Calculated properties

formula  symmetry  functional  result
AgRh2Ca3  P4/mmm  DFT (r2SCAN)  real part of the dielectric constant at a wavelength of 633 nm -10; imaginary part of the dielectric constant at a wavelength of 633 nm 11
Al4Cu2La3  C2/m  DFT (r2SCAN)  average QTAIM atomic volume of La 24.7 Å3; average QTAIM atomic volume of Cu 23.9 Å3; average QTAIM atomic volume of Al 21.5 Å3
Rh2Sc3Si4  C2/m  DFT (r2SCAN)  absorptive part of the interband relative permittivity at 0.5 eV 54; absorptive part of the interband relative permittivity at 0.75 eV 37; absorptive part of the interband relative permittivity at 1 eV 29; absorptive part of the interband relative permittivity at 1.25 eV 25; absorptive part of the interband relative permittivity at 1.5 eV 20; absorptive part of the interband relative permittivity at 2 eV 19
V2MnO4  I41/a  r2SCAN+U  average QTAIM atomic volume of Mn 11.9 Å3; average QTAIM atomic volume of V 8.0 Å3; average QTAIM atomic volume of O 12.5 Å3